DFT results

PBE0-D3(BJ) on r2SCAN+rVV10 geometries predicts that the reaction Si-N + H2O → Si-OH + H-N of one molecule with one Si-N bond in non-crystalline SiCN hydrogenated to 39 at.% H (cell formula Si36N22C28H54) (one representative bond, d(Si–N) = 1.72 Å, attacked Si bound to 3 N + 1 C, leaving N to 1 H + 2 Si, angles to the bond at N = 118°, 128°) (remark: not checked against measurements; the glass is a bond-switching model) has an energy of the unreacted molecule adjacent to the bond vs. the isolated molecule and guest-free glass of -0.23 eV.

r2SCAN+rVV10 gives the reaction Si-CH3 + HF → Si-F + CH4 of one molecule with one Si-CH3 bond in porous organosilicate glass (SiCOH) with two methyl groups to three Si (modelled as Si27C18O45H54) (at one 1.84 Å bond picked for a low product, with the attacked Si bonded to 3 O and 1 C, and the leaving C to 3 H and 1 Si at angles of 109°, 111° and 113° to the bond) (remark: not checked against measurements; the glass is a bond-switching model) an energy of the unreacted molecule adjacent to the bond vs. the isolated molecule and guest-free glass of -0.22 eV.